Compound & Symmetry & System & Functional & Remark & Result \\
\hline
Ir4Ru & I4/m, tetragonal & - & LDA & - & DOS within ~0.2 eV of EF 0.899 states/eV per atom \\
Ga2ZnPdLa & I-4m2, tetragonal & (100) face, 8.7 Å thick film & HSE & - & workfunction 3.54 eV \\
NiLaSrO4 & I4mm, tetragonal & Si at the Ni position, site fraction 1/5 & GGA-PBEsol & - & DOS within ~0.4 eV of EF 0.185 states/eV per atom; spin polarization ratio near the Fermi energy 10.04 %; net spin magnetic moment per cell 1.093 μB; highest spin magnetic moment among all atomic sites 0.215 μB \\
tetragonal SrHfO3 & I4/mcm & In substituting for Sr, 1 in 8 & r2SCAN+rVV10 & - & net spin magnetic moment per cell 1 μB; highest spin magnetic moment among all atomic sites 0.311 μB \\
CrB-type SrGe & - & Ca at the Sr position, site fraction 1/16 & r²SCAN & - & a-axis length 4.813 Å; b-axis lattice constant 11.33 Å; unit-cell edge length c 4.189 Å; ⟨dNN⟩ (dopant site, 15-fold coordination) 3.670 Å; ΔV/V (per-atom volumes) -0.905 % \\
Al5NiPd4 & P4/mmm, tetragonal & - & GGA-PBEsol & - & compression modulus 172 GPa \\
SnNi2Hf2 & P4_2/mnm, tetragonal & (101) face, 9.7 Å thick film & HSE & - & DOS within ~0.2 eV of EF 0.396 states/eV per atom \\
Ba6S5Te & C2/m, monoclinic & neutral S monovacancy (site 3 of 3), cell size N_atoms = 36 & r2SCAN+D3(BJ) & doubtful: the moment doesn't fit the electron count, so bands are partly filled on this k-mesh & calculated largest gap near EF 1.383 eV; calculated HOMO-LUMO energy gap ΔEHL 0.000 eV \\